DFT results

With r²SCAN+rVV10, we obtain for the reaction SiH2Cl2(g) → SiH2Cl* + Cl* (dissociative adsorption; SiH2Cl goes to the Sn atom and Cl to the Si atom) at the two atoms of one dimer (bare Si and bare Sn) on otherwise H-covered Si(001)-2×1 (2.36 nm² cell) a ZPE shift of the forward reaction barrier, from the adsorbed state of -0.02 eV, a ZPE correction to the apparent activation barrier, measured from the separated reactants of -0.01 eV, a ZPE(adsorbed state before reaction) − ZPE(separated reactants) of 0.01 eV and a ZPE contribution to the overall reaction energy, from the separated reactants to the product of 0.01 eV.
With r²SCAN+rVV10, we obtain for the etch step (*Ge)2(*GeCl)SiCl + HCl(g) → (*Ge)2SiCl2 + *GeHCl (HCl breaking the Si-Ge dimer bond; Ge in place of three of the site's Si neighbours) on Si(100)-(2×1) passivated with one Cl per dimer atom (two per dimer) (1.18 nm² slab cell) a difference in zero-point energy between the transition state and the adsorbed state (TS minus adsorbed) of -0.06 eV, a zero-point vibrational energy correction to the TS energy, with separated reactants as the zero of energy of -0.03 eV, a ZPE correction to E_ads before reaction of 0.03 eV and a ZPE(product) − ZPE(separated reactants) of 0.06 eV.
Calculations on the etch step (*N)3SiF + HF(g) + H2O(g) → (*N)2SiF2 + *NH + H2O(g) (HF breaking the Si-N back bond, with H2O as the proton's relay) on amorphous Si3N4 with 4.3 NH2 and 4.3 NH per nm² (initial first coordination shell of one Si: F at 1.59 Å and N at 1.73, 1.76, 1.78 Å, in-plane cell area 1.16 nm²) with r²SCAN+rVV10 (remark: one patch of a glass that a learned potential made; one site of one small amorphous model; the surface is metastable, as it has a lower form) yield a difference in zero-point energy between the transition state and the adsorbed state (TS minus adsorbed) of 0.00 eV, a zero-point vibrational energy correction to the TS energy, with separated reactants as the zero of energy of 0.17 eV and a zero-point contribution to E_coads of both molecules before reaction of 0.18 eV.
Calculations on the etch step (*O)2SiF2 + HF(g) + HF(g) → (*O)SiF3 + *OH + HF(g) (HF breaking the Si-O back bond, with a second HF as the proton's relay) on amorphous SiO2 with 4.1 OH per nm² (at a site where one Si atom starts bonded to F at 1.58, F at 1.58, O at 1.59, O at 1.61 Å, 1.45 nm² cell) with r²SCAN+rVV10 (remark: one patch of a glass that a learned potential made; one site of one small amorphous model; the reference surface relaxed to a lower form; the surface is metastable, as it has a lower form) yield a difference in zero-point energy between the transition state and the adsorbed state (TS minus adsorbed) of -0.10 eV, a zero-point vibrational energy correction to the TS energy, with separated reactants as the zero of energy of 0.06 eV, a zero-point contribution to E_coads of both molecules before reaction of 0.16 eV and a zero-point vibrational energy correction to the overall reaction energy, separated reactants to separated products of 0.08 eV.